DFT results

Calculations on KNaAsH (P3m1) with PBEsol (remark: without LO-TO splitting) yield a maximum zone-center phonon frequency (no LO-TO splitting) of 1864 cm⁻¹.
With HSE06, we obtain for hexagonal WMoTaC3 (P-6) (remark: without LO-TO splitting) a maximum zone-center phonon frequency (no LO-TO splitting) of 673 cm⁻¹.
With HSE06, we obtain for Tl2Se (P-3m1) (remark: without LO-TO splitting) a maximum zone-center phonon frequency (no LO-TO splitting) of 109 cm⁻¹.
With SevenNet-l3i5 (machine-learned potential), we obtain for cubic IrRhZnAl (F-43m) (-2.4% biaxial strain in the (110) plane) (remark: without LO-TO splitting) a maximum zone-center phonon frequency (no LO-TO splitting) of 314 cm⁻¹.
With PBEsol, we obtain for trigonal SrGa2Ge2 (P-3m1) (remark: without LO-TO splitting) a maximum zone-center phonon frequency (no LO-TO splitting) of 223 cm⁻¹.
Calculations on hexagonal ScAlCO (P63mc) (+1.6% uniaxial strain along [1-100]) with r²SCAN (remark: without LO-TO splitting) yield a maximum zone-center phonon frequency (no LO-TO splitting) of 828 cm⁻¹.
With MACE-MPA-0 (machine-learned potential), we obtain for orthorhombic Ti3O (Cmcm) (remark: without LO-TO splitting) a maximum zone-center phonon frequency (no LO-TO splitting) of 403 cm⁻¹.
Calculations on LaYPtGe (Amm2) with PET-MAD-S 1.6 (machine-learned potential) (remark: without LO-TO splitting) yield a maximum zone-center phonon frequency (no LO-TO splitting) of 169 cm⁻¹.